Calculated properties

compound & symmetry & system & functional & result \\
\hline
wurtzite InN & P6₃mc, hexagonal & -1.5% isotropic strain within the (0001) plane & GFN1-xTB (tight binding) & elastic strain energy 3.295 meV per atom; mean biaxial stress (tension positive) -2.045 GPa \\
Ge3Cl8 & P21/c & +1.6% uniaxial strain along [010] & rev-vdW-DF2 & elastic strain energy 0.637 meV per atom; stress along the uniaxial loading direction (positive for tension) 0.487 GPa \\
ordered Sn₀.₂₅Ge₀.₃₇₅Si₀.₃₇₅ & Cm, monoclinic & +1.2% uniaxial deformation along [100] & PET-MAD-S 1.6 (machine-learned potential) & elastic strain energy 1.217 meV per atom; stress along the uniaxial loading direction (positive for tension) 1.307 GPa \\
ordered Mg₀.₅Zn₀.₅O & P4/mmm, tetragonal & +0.75% isotropic strain within the (001) plane & rigid-ion Morse (force field) & elastic strain energy 1.077 meV per atom; mean biaxial stress (tension positive) 2.397 GPa \\
Hf2Te3S3 & - & sheet, +3% biaxial strain in its plane & PET-MAD-S 1.6 (machine-learned potential) & elastic strain energy 8.283 meV per atom; avg. in-plane σ2D (tension > 0) 1.463 N/m \\
B3 BeS & - & +1.5% uniaxial deformation along [001] & DFT-LDA & elastic strain energy 1.173 meV per atom; stress along the uniaxial loading direction (positive for tension) 1.963 GPa \\
MnFe₄Co₂ & Fmm2, orthorhombic & -0.8% isotropic strain within the (001) plane & MEAM (force field) & elastic strain energy 1.614 meV per atom; mean biaxial stress (tension positive) -2.830 GPa \\
RuVO₄ & P2₁/c, monoclinic & +1% isotropic strain within the (001) plane & PET-OMAD-S (machine-learned potential) & elastic strain energy 2.603 meV per atom; mean biaxial stress (tension positive) 4.649 GPa \\
cubic BaTiO3 & Pm-3m & +3% biaxial strain in the (001) plane, other dimensions held & PBEsol+U & elastic strain energy 26.51 meV per atom; mean biaxial stress (tension positive) 10.54 GPa \\
Li₄Au₃Cu₃Ge₂ & Cm, monoclinic & +1.2% isotropic strain within the (010) plane & PET-MAD-S 1.6 (machine-learned potential) & elastic strain energy 1.932 meV per atom; mean biaxial stress (tension positive) 1.574 GPa \\
TaNb₅Mo₆Al₄ & C2, monoclinic & -1.2% isotropic strain within the (001) plane & GGA-PBE & elastic strain energy 6.668 meV per atom; mean biaxial stress (tension positive) -5.177 GPa \\
NaBaTiBiO₆ & F4̄3m, cubic & -1% uniaxial deformation along [001] & PET-OMAD-S (machine-learned potential) & elastic strain energy 1.035 meV per atom; stress along the uniaxial loading direction (positive for tension) -2.540 GPa \\
GeSi3 & Cm & +1% uniaxial strain along [100] & SevenNet-l3i5 (machine-learned potential) & elastic strain energy 0.767 meV per atom; stress along the uniaxial loading direction (positive for tension) 1.157 GPa \\
Co6ZrSiGe5 & P-6m2 & +1.5% uniaxial strain along [1-100], other dimensions held & PET-OMat-S (machine-learned potential) & elastic strain energy 2.506 meV per atom; stress along the uniaxial loading direction (positive for tension) 4.068 GPa \\
Nb₄Te₃SSe₄ & - & two-dimensional structure, uniaxially strained by +3.2% along a shortest lattice vector & DFT-LDA & elastic strain energy 6.862 meV per atom; uniaxial stress as force per unit width (positive for tension) 2.172 N/m \\
CsHgSbSe₃ & Cmc2₁, orthorhombic & -2% isotropic strain within the (100) plane & PET-OMat-S (machine-learned potential) & elastic strain energy 2.367 meV per atom; mean biaxial stress (tension positive) -0.585 GPa \\
MgZnTi₂O₆ & R3, rhombohedral & +0.5% isotropic strain within the (0001) plane & PET-MAD-S 1.6 (machine-learned potential) & elastic strain energy 0.638 meV per atom; mean biaxial stress (tension positive) 1.983 GPa \\
ScGa₄Al₃N₈ & Pm, monoclinic & -2% uniaxial deformation along [100] & PET-OMat-S (machine-learned potential) & elastic strain energy 3.723 meV per atom; stress along the uniaxial loading direction (positive for tension) -5.081 GPa \\
LiCuZrS₃ & Cmcm, orthorhombic & +1.5% isotropic strain within the (001) plane & GGA-PBE & elastic strain energy 2.518 meV per atom; mean biaxial stress (tension positive) 1.545 GPa \\
tetragonal KNbO₃ & - & -0.75% uniaxial deformation along [110] & PET-OMAD-S (machine-learned potential) & elastic strain energy 0.554 meV per atom; stress along the uniaxial loading direction (positive for tension) -1.807 GPa \\
rutile GeO₂ & - & biaxially strained by +2.25% in the (001) plane, cell otherwise fixed & GGA-PBE & elastic strain energy 10.24 meV per atom; mean biaxial stress (tension positive) 7.450 GPa \\
TaNbC2 & R-3m & +2.25% uniaxial strain along [0001] & MACE-MPA-0 (machine-learned potential) & elastic strain energy 7.286 meV per atom; stress along the uniaxial loading direction (positive for tension) 9.173 GPa \\
calcite-type GaBO3 & R-3c & +2% biaxial strain in the (10-10) plane & GGA-PBEsol & elastic strain energy 7.567 meV per atom; mean biaxial stress (tension positive) 6.789 GPa \\
Ga₂AlAs₃ & Imm2, orthorhombic & biaxially strained by +1.5% in the (001) plane, cell otherwise fixed & GGA-PBE & elastic strain energy 4.675 meV per atom; mean biaxial stress (tension positive) 2.019 GPa \\
NbCoPb & F4̄3m, cubic & biaxially strained by +4.5% in the (110) plane, cell otherwise fixed & GGA-PBE & elastic strain energy 64.40 meV per atom; mean biaxial stress (tension positive) 10.74 GPa \\
β-PbO2 & P42/mnm & -0.8% uniaxial strain along [110] & GGA-PBE & elastic strain energy 0.627 meV per atom; stress along the uniaxial loading direction (positive for tension) -1.375 GPa \\
ordered In₀.₅Ga₀.₅Se & P4/mmm, tetragonal & +3% isotropic strain within the (001) plane & PET-OMAD-S (machine-learned potential) & elastic strain energy 10.09 meV per atom; mean biaxial stress (tension positive) 2.273 GPa \\
ordered GaTe₀.₅S₀.₅ & Ima2, orthorhombic & biaxially strained by +1.5% in the (001) plane, cell otherwise fixed & GGA-PBE & elastic strain energy 2.003 meV per atom; mean biaxial stress (tension positive) 0.913 GPa \\
HfZr₂CN₂ & P3m1, trigonal & -3% isotropic strain within the (112̄0) plane & PET-OMAD-S (machine-learned potential) & elastic strain energy 34.17 meV per atom; mean biaxial stress (tension positive) -16.13 GPa \\
InGaAlN₃ & P3m1, trigonal & +0.75% isotropic strain within the (112̄0) plane & PET-OMat-S (machine-learned potential) & elastic strain energy 1.568 meV per atom; mean biaxial stress (tension positive) 3.203 GPa \\
Bi₃TeSe₂ & P3̄m1, trigonal & +1.5% isotropic strain within the (0001) plane & PBE+D3(BJ) & elastic strain energy 2.827 meV per atom; mean biaxial stress (tension positive) 1.040 GPa \\
NbP & I41md & -1% biaxial strain in the (001) plane & GGA-PBE & elastic strain energy 3.977 meV per atom; mean biaxial stress (tension positive) -3.810 GPa \\